Computed values

r²SCAN predicts that Na2CdSiSeS3 (space group Cm, monoclinic) has a mean atomic volume of 21.6 Å³/atom. PBEsol gives Lu2O2Cl5 (space group Cmmm, orthorhombic) a formation energy from the elements of -1.58 eV atom⁻¹. LDA predicts that CaPb2SnTe3S (space group Pm) (remark: doubtful: it includes the strain energy of another functional's geometry) has a formation energy from the elements of -0.68 eV atom⁻¹. HSE03 predicts that NiPd2Fe (space group P4/mmm, tetragonal) ((001) plane strained biaxially by +2%, remaining dimensions unchanged) has a calculated VBM–CBM gap of 0.00 eV. r²SCAN predicts that TiAuAg (space group I4mm) (on the lattice of ScAuAg) has an average nearest-neighbour interatomic distance of 2.878 angstrom and an average distance from the Ti site to its 10 nearest neighbors of 2.907 angstrom. r²SCAN gives Hf2Ti2IrCu (space group P4/mmm, tetragonal) (-2.4% (001) biaxial strain) a calculated VBM–CBM gap of 0.00 eV. HSE06 predicts that PtGa (space group Pm-3m) (on the lattice of PtAl) has a DOS near EF (about ±0.2 eV) of 0.307 states/eV per atom and a mean Fermi velocity ⟨vF⟩ of 11.39 10⁵ m/s. SCAN+rVV10 gives Sc4SnSb2Se (space group I-42m, tetragonal) (remark: doubtful: it includes the strain energy of another functional's geometry) a formation energy from the elements of -0.60 eV atom⁻¹.